| Crystal | Space group | System | Functional | Remark | Result |
|---|---|---|---|---|---|
| TiSi | Pnma | randomly placed Ti atoms on Si sites, 3.1 per 100 lattice sites, or 6% of the Si sites, begun with parallel moments | PBEsol | relaxed without spin | d<sub>min</sub>(Si–Si) 2.35 angstrom; d<sub>min</sub>(Si–Ti) 2.44 angstrom; d<sub>min</sub>(Ti–Ti) 2.52 angstrom |
| Cr3Si | Pm-3n | antisite disorder, long-range order parameter 0.75, where 1 is ordered and 0 random, begun with parallel moments | PBEsol | - | d<sub>min</sub>(Si–Si) 2.44 angstrom; d<sub>min</sub>(Si–Cr) 2.24 angstrom; d<sub>min</sub>(Cr–Cr) 2.17 angstrom |
| dicobalt silicide (Co<sub>2</sub>Si) | Pnma | randomly placed Si vacancies, 12.0 per 100 lattice sites, i.e. 36% of the Si sublattice, ferromagnetic initialization | PBEsol | the lattice partly rebuilt itself on relaxing; a cell changed shape, which a film might not allow; not fully relaxed | d<sub>min</sub>(Si–Si) 2.44 angstrom; d<sub>min</sub>(Si–Co) 2.15 angstrom; d<sub>min</sub>(Co–Co) 2.21 angstrom |
| Ni3Si | Pm-3m | randomly placed Si vacancies, 5.8 per 100 lattice sites, or 23% of the Si sites, begun with parallel moments | PBEsol | - | d<sub>min</sub>(Si–Si) 3.38 angstrom; d<sub>min</sub>(Si–Ni) 2.36 angstrom; d<sub>min</sub>(Ni–Ni) 2.33 angstrom |